DFT results

r2SCAN run on KAlSeTe (space group I212121), +3.6% uniaxial strain along [010] finished: static dielectric constant ε0 = 9.5
SG4 run on KHfF5 (space group Immm) finished: average electronic part of the relative permittivity = 1.888, zero-frequency electronic refractive index (directional average) = 1.374
optPBE-vdW run on MoNiGa (space group I4mm) finished: mean atomic volume = 13.7 Å³ per atom
HSE06 run on Ta3Mo (space group Immm) finished: mean atomic volume = 17.4 Å³ per atom
rev-vdW-DF2 run on Ag5H3F2 (space group C2/m) finished: ΔHf = -0.27 eV/atom
PET-OMat-S (machine-learned potential) run on CsCl-type TiCo, +3% biaxial strain in the (110) plane finished: lowest ω_opt(Γ) (< 0 if imaginary) = 189.2 cm-1
MACE-MPA-0 (machine-learned potential) run on ordered Ta1.5Nb1.5Ir (space group R32) (remark: without LO-TO splitting) finished: maximum zone-center phonon frequency (no LO-TO splitting) = 242 cm-1
AFQMC run on Mg2ZnP2 (space group P3m1) finished: cohesion energy = 2.951 eV/atom
r2SCAN run on W2NbIr (space group Ama2) finished: electronic density of states near the Fermi level (within about 0.2 eV) = 0.930 states/eV per atom
MACE-MPA-0 (machine-learned potential) run on Cd2Zn3S2Te3 (space group R3m), at 1.5 GPa finished: mean atomic volume = 27.7 Å³ per atom
HISS run on MgCdSe2 (space group P-4m2), +1.5% biaxial strain in the (100) plane, other dimensions held finished: calculated smallest valence-to-conduction band gap at the same k-point = 2.599 eV
r2SCAN run on Ca2CdAsSb (space group Cmc21) finished: mh* (harmonic average over directions) = 0.422 m_0